First-principles data

crystal, space group, functional, ΔE_coh (AFQMC − DFT) [eV per atom]
Al₂CS, P3̄m1, AFQMC on cohesion (against r²SCAN), 0.04
palmierite-type strontium orthophosphate, -, AFQMC on cohesion (against r²SCAN), -0.05